Computed values

Ga2O3 with an amorphous structure, Ga atom (bonded to 4 O; to 5 O without the defect; 2.39 Å from the defect) at an O vacancy holding one H (charge +1; as H on metal; the missing O was bonded to 3 Ga; nearest metals Ga at 1.7 Å, Ga at 1.8 Å, Ga at 2.4 Å, Ga at 3.0 Å and Ga at 3.1 Å); r²SCAN (remark: such values missed their lab check; a learned potential made the glass; includes a lasting rearrangement of the glass); C_Q(⁷¹Ga) -21.8 MHz; EFG tensor asymmetry 0.72
reduced-density amorphous InGaZnO4 (ρ = 5.53 g cm⁻³), Ga atom (with a share of the trapped electrons; neighbours O at 1.89, 1.90 and 1.93 Å; nearest metal Zn at 2.42 Å; 3.73 Å from the defect) at interstitial H (charge -1; as a hydroxyl; nearest metals Zn at 2.4 Å, Zn at 2.6 Å, In at 2.8 Å, Zn at 3.2 Å and In at 3.3 Å); LAK on r2SCAN geometries (remark: such values missed their lab check; a learned potential made the glass; metals trap two of the electrons, and in HSE06 such forms are almost never as stable as charge +1); C_Q(⁷¹Ga) -23.8 MHz; EFG tensor asymmetry 0.19
amorphous indium-gallium oxide (1:2 In:Ga), Ga atom (bonded to 5 O; 3.11 Å from the defect) at interstitial H (charge -1; as H on metal; nearest metals Ga at 1.5 Å, In at 3.0 Å, In at 3.0 Å, Ga at 3.1 Å and Ga at 3.2 Å); LAK on r2SCAN geometries (remark: such values missed their lab check; a learned potential made the glass; usually not the lowest form at this charge); C_Q(⁷¹Ga) 17.8 MHz
amorphous indium-gallium oxide (2:1 In:Ga), Ga atom (bonded to 5 O at 1.87 to 2.32 Å), pristine, quenched model 2; HSE06 on r2SCAN geometries (remark: such values missed their lab check; a learned potential made the glass); C_Q(⁷¹Ga) 23.0 MHz
amorphous gallium-zinc oxide (1:1 Ga:Zn), Ga atom (bonded to 4 O; 3.13 Å from the defect) at interstitial H (charge -1; as H on metal; nearest metals Zn at 1.6 Å, Zn at 1.9 Å, Ga at 2.2 Å, Ga at 3.0 Å and Ga at 3.1 Å); r²SCAN (remark: such values missed their lab check; a learned potential made the glass; usually not the lowest form at this charge); C_Q(⁷¹Ga) -15.2 MHz; EFG tensor asymmetry 0.81
amorphous gallium-zinc oxide (2:1 Ga:Zn), Ga atom (with a share of the trapped electrons; neighbours O at 1.88, 1.89 and 1.92 Å; nearest metal Ga at 2.59 Å; 1.58 Å from the defect) at an O vacancy (charge 0; the missing O was bonded to 2 Ga and 2 Zn; nearest metals Ga at 1.4 Å, Ga at 1.6 Å, Zn at 2.1 Å, Zn at 2.6 Å and Ga at 3.4 Å); HSE06 on r2SCAN geometries (remark: such values missed their lab check; a learned potential made the glass); C_Q(⁷¹Ga) -20.8 MHz; EFG tensor asymmetry 0.69
amorphous indium-gallium oxide (3:1 In:Ga), Ga atom (bonded to 4 O; 3.97 Å from the defect) at an O vacancy (charge 0; the missing O was bonded to 3 In and 1 Ga; nearest metals Ga at 1.6 Å, In at 1.9 Å, In at 2.4 Å, In at 2.5 Å and In at 3.7 Å); HSE06 on r2SCAN geometries (remark: such values missed their lab check; a learned potential made the glass); C_Q(⁷¹Ga) 30.0 MHz
amorphous In-Ga-Zn-O (In:Ga:Zn = 1:1:2), Ga atom (with a share of the trapped electrons; neighbours O at 1.88, 1.92 and 1.92 Å; nearest metal Ga at 2.56 Å; 1.55 Å from the defect) at an O vacancy (charge 0; the missing O was bonded to 1 In and 2 Ga; nearest metals Ga at 1.5 Å, Ga at 1.6 Å, In at 2.3 Å, Zn at 3.1 Å and Ga at 3.4 Å); LAK on r2SCAN geometries (remark: such values missed their lab check; a learned potential made the glass); C_Q(⁷¹Ga) -19.3 MHz; EFG tensor asymmetry 0.52
amorphous In-Ga oxide (In:Ga = 1:1), Ga atom (bonded to 4 O; 3.14 Å from the defect) at an O vacancy (charge 0; the missing O was bonded to 2 In and 1 Ga; nearest metals Ga at 1.5 Å, In at 1.7 Å, In at 2.7 Å, Ga at 3.1 Å and Ga at 3.2 Å); LAK on r2SCAN geometries (remark: such values missed their lab check; a learned potential made the glass); C_Q(⁷¹Ga) 11.5 MHz
amorphous In-Ga-Zn oxide (In:Ga:Zn = 1:2:1), Ga atom (bonded to 5 O at 1.85 to 2.13 Å), defect-free, quenched sample 4; r2SCAN with semicore states (remark: such values missed their lab check; a learned potential made the glass); C_Q(⁷¹Ga) 22.4 MHz
amorphous In-Ga-Zn-O (In:Ga:Zn = 1:4:1), Ga atom (bonded to 5 O; 3.86 Å from the defect) at interstitial H (charge -1; as a hydroxyl; nearest metals Ga at 2.4 Å, Ga at 2.4 Å, Ga at 2.5 Å, In at 2.7 Å and In at 2.9 Å); r²SCAN (remark: such values missed their lab check; a learned potential made the glass; metals trap two of the electrons, and in HSE06 such forms are almost never as stable as charge +1; includes a lasting rearrangement of the glass); C_Q(⁷¹Ga) 9.7 MHz; EFG tensor asymmetry 0.54
amorphous In-Ga-Zn-O (In:Ga:Zn = 3:1:1), Ga atom (bonded to 4 O; 3.87 Å from the defect) at interstitial H (charge -1; as H on metal; nearest metals In at 1.8 Å, In at 2.2 Å, Ga at 2.9 Å, In at 3.0 Å and Zn at 3.7 Å); HSE06 on r2SCAN geometries (remark: such values missed their lab check; a learned potential made the glass; usually not the lowest form at this charge; includes a lasting rearrangement of the glass); C_Q(⁷¹Ga) -19.0 MHz